Computed values

- interstitially incorporated O2 molecule in amorphous gallium-zinc oxide (Ga:Zn molar ratio of 5:1), adjacent to a void, where the charge 0 state is a triplet O2 molecule with no metal bound to either O: DD-PBE0 (remark: a learned potential made the glass; not checked against measurements, and a related check on crystals missed; one site in one model) effective Hubbard correlation energy U of the defect 0.03 eV
- V_Ge near the Al2O3/Ge(001) interface, in Ge, 4.7 Å from interface 1 (upper Ge(001) face in contact with Al2O3), site coordinated by 4 Ge: TASK (remark: one site in one model; includes a wider rearrangement of the stack; not converged with the cell's size; the same calculation in HSE06 missed its lab check) U_eff (q = -3) 0.34 eV
- As_Ga near the Al2O3/GaAs(001) interface with As termination of the GaAs, 2.5 Å toward the GaAs interior from interface 2, at the lower, As-terminated (001) face of GaAs against Al2O3, 4 As neighbour shell: HSE06 hybrid DFT (remark: one site in one model; this method missed its lab check) U_eff (q = +1) 0.00 eV
- V_Si near the Si2N2O/Si(001) interface, 2.3 Å deep on the Si side of interface 1, 4 Si bonds at the site: HSE06 hybrid DFT (remark: one site in one model; a nearby site is lower; a lower state of another sort isn't counted; includes a wider rearrangement of the stack; this method missed its lab check) U_eff (q = 0) 1.00 eV